When Ga2SbP (I-42d) (pair: P Sb) is calculated with PET-MAD scaled to r2SCAN+rVV10, in a cluster expansion on structures that the potential relaxed and DFT didn't, the order–disorder transition temperature from an MLIP-based cluster expansion scaled to DFT is 600 K, the T for full site disorder (MLIP-based CE, DFT-scaled) is 620 K, the antisite defect fraction xAS(1000 K) from a DFT-scaled MLFF cluster expansion is 49.8 % and the E_ord (MLIP-CE, scaled to DFT) is 19 meV per atom. When Ge2 Ru1 Y2 (C2/m, No. 12) (pair: Ge Ru) is calculated with PET-OMATPES scaled to r2SCAN, in a cluster expansion on structures that the potential relaxed and DFT didn't (remark: or higher), the order–disorder transition temperature from an MLIP-based cluster expansion scaled to DFT is 4000 K and the T for full site disorder (MLIP-based CE, DFT-scaled) is 4000 K. We ran PET-MAD scaled to r2SCAN, in a cluster expansion on structures that the potential relaxed and DFT didn't on AgMg2InSe4 (Pmn21) (pair: Ag Mg) and found that its order–disorder transition temperature from an MLIP-based cluster expansion scaled to DFT is 740 K, its T for full site disorder (MLIP-based CE, DFT-scaled) is 1130 K, its antisite defect fraction xAS(1000 K) from a DFT-scaled MLFF cluster expansion is 58.3 % and its E_ord (MLIP-CE, scaled to DFT) is 20 meV per atom. We ran PET-MAD scaled to r2SCAN, in a cluster expansion on structures that the potential relaxed and DFT didn't on N3 Sc2 Ti1 (P-3m1, No. 164) (pair: Sc Ti) and found that its order–disorder transition temperature from an MLIP-based cluster expansion scaled to DFT is 140 K, its T for full site disorder (MLIP-based CE, DFT-scaled) is 150 K, its antisite defect fraction xAS(1000 K) from a DFT-scaled MLFF cluster expansion is 66.7 % and its E_ord (MLIP-CE, scaled to DFT) is 6 meV per atom. When Si1 Te1 Y2 (R-3m, No. 166) (pair: Si Te) is calculated with PET-MAD scaled to r2SCAN, in a cluster expansion on structures that the potential relaxed and DFT didn't, the order–disorder transition temperature from an MLIP-based cluster expansion scaled to DFT is 1050 K, the T for full site disorder (MLIP-based CE, DFT-scaled) is 1100 K, the antisite defect fraction xAS(1000 K) from a DFT-scaled MLFF cluster expansion is 9.5 % and the E_ord (MLIP-CE, scaled to DFT) is 45 meV per atom.